First-principles data

* K3BP2 (C2/c), neutral interstitial Ar (Ar(i)), vs. pure elements, 24 atoms/cell: DFT-PBEsol formation enthalpy 1.06 eV
* RuPtZnAl (F-43m), (110) slab, d_slab = 17.0 Å: DFT-r2SCAN (remark: doubtful) density of electronic states g(E) within roughly 0.2 eV on either side of the Fermi level 0.450 states/eV per atom
* PtPdNi2Si2 (P4mm), Cu substitutional on Ni (CuNi), site fraction 1/8: HISS density of electronic states g(E) within roughly 0.4 eV on either side of the Fermi level 0.174 states/eV per atom
* PbFe2HfO6 (Pmn21), (010) slab, d_slab = 11.1 Å: MACE-MPA-0 (machine-learned potential) (remark: not the ground state) surface energy γ 0.59 J/m²
* Cd9Hg6Te2Se13 (Cm), close pair: DFT-HSE06 computed maximum bandgap in the neighbourhood of the Fermi energy 0.734 eV, computed HOMO-LUMO gap 0.734 eV, pair interaction energy (negative = attractive) -0.075 eV
* Ca7Pd2Au2 (Imm2): DFT-r2SCAN computed E_gap 0.00 eV
* Cd3Hg2STe4 (R3m): DFT-HSE06 computed direct gap Eg,dir 0.593 eV
* ZrVCu2Ge4 (P4mm), Ga substitutional on Ge (Ga(Ge)) (next to 4 Cu and 4 V), site fraction 1/16: r2SCAN+SOC (remark: doubtful: it includes the strain energy of another functional's geometry) substitutional energy -0.14 eV
* Sr2MgAu4Ge3 (P-4m2), neutral Au monovacancy (VAu) (site 3 of 3), vs. pure elements, 30 atoms/cell: DFT-HSE06 (remark: doubtful: it includes the strain energy of another functional's geometry) formation enthalpy 1.45 eV
* Ag2HgGeSe4 (I-42m), (100) slab, d_slab = 5.9 Å: DFT-HSE06 electron affinity (EA) 4.32 eV
* LaAu10Ag2 (P-1), neutral interstitial La (La(i)), cell size N_atoms = 26: WC density of electronic states g(E) within roughly 0.4 eV on either side of the Fermi level 0.353 states/eV per atom
* ZrTiNb2Mn8 (P3m1): MS1 (remark: doubtful: it includes the strain energy of another functional's geometry) E_form -0.01 eV atom⁻¹
* LaSnO, thin (100)-oriented layer, ~10 Å thick, indexed on the ordered crystal's axes, outermost La replaced by Lu: DFT-PBEsol E_vac − EF 3.44 eV
* SnBiSe3 (P21/m), (010) slab, d_slab = 6.0 Å: DFT-HSE06 (remark: doubtful: it includes the strain energy of another functional's geometry) surface energy γ 0.31 J/m²
* Ti3Ir2NiGa2Si (Amm2): DFT-r2SCAN VRH shear modulus G 97.14 GPa, Hill-averaged Young's modulus 249.8 GPa, energy relative to the composition-weighted average of Ti3Ir2NiGa3 and Ti3Ir2NiSi3 in their P-62m forms -20.81 meV atom⁻¹, νH 0.286, longitudinal wave velocity of the polycrystalline aggregate 5.766 km/s, aggregate shear-wave velocity VS 3.157 km/s
* AgZnIn (P3m1): DFT-HSE06 density of electronic states g(E) within roughly 0.4 eV on either side of the Fermi level 0.305 states/eV per atom
* VB3 (R-3m), neutral interstitial B (B(i)), 32-atom cell, V-rich growth conditions: DFT (LDA) (remark: doubtful: it includes the strain energy of another functional's geometry) formation enthalpy 2.59 eV
* Mo3IrPt2 (P2/m), (100) slab, d_slab = 9.7 Å: DFT-r2SCAN density of electronic states g(E) within roughly 0.2 eV on either side of the Fermi level 0.757 states/eV per atom
* ZrMo2SiC4 (P3m1), (11-20) surface, 3.4 Å film: HISS+SOC (remark: doubtful) electron affinity (EA) 3.45 eV
* Sr3Ga2GeSi (C2), Sb substituting for Ge, 1 in 5: DFT-r2SCAN substitutional energy -0.46 eV
* ScAu2Si (Cmcm), (001) slab, d_slab = 6.9 Å: DFT-PBEsol E_vac − EF 4.82 eV
* Zr5TiZn6 (Cmmm), neutral Ti-on-Zn antisite (TiZn) (next to 1 Ti, 6 Zn and 7 Zr), vs. pure elements, 36 atoms/cell: DFT-r2SCAN formation enthalpy 1.28 eV
* Pd16AgAu (C2/m): PET-MAD-S 1.6 (machine-learned potential) incompressibility 160 GPa
* La2YNi2B2N3 (I4/mmm), (100) slab, d_slab = 7.3 Å: DFT-r2SCAN density of electronic states g(E) within roughly 0.2 eV on either side of the Fermi level 0.452 states/eV per atom
* In2NAs (Pmc21), neutral In monovacancy (VIn) (site 2 of 2), vs. pure elements, 32 atoms/cell: WC (remark: doubtful: it includes the strain energy of another functional's geometry) formation enthalpy 2.95 eV
* La2Pd3AlSi4 (P-4m2), neutral H interstitial, 40-atom cell: DFT-r2SCAN density of electronic states g(E) within roughly 0.4 eV on either side of the Fermi level 0.307 states/eV per atom
* BaPd2Sb2 (P4/nmm), (100) surface, 7.1 Å film: DFT-r2SCAN density of electronic states g(E) within roughly 0.2 eV on either side of the Fermi level 0.672 states/eV per atom
* RuRhAl2 (P4/mmm): DFT-r2SCAN Debye temperature (elastic) 550.3 K
* Ti2GaC (R3m), (11-20) slab, d_slab = 4.6 Å: DFT-r2SCAN surface energy γ 2.44 J/m²
* FeCoPtNi (R3m), (11-20) slab, d_slab = 5.2 Å: DFT-PBEsol surface energy γ 2.33 J/m²
* Mg2LaPt2 (I4/mmm), Co substitutional on Pt (CoPt), site fraction 1/10: SG4 density of electronic states g(E) within roughly 0.4 eV on either side of the Fermi level 0.523 states/eV per atom
* SrPd2Bi (Pna21): DFT-PBEsol E_form -0.64 eV atom⁻¹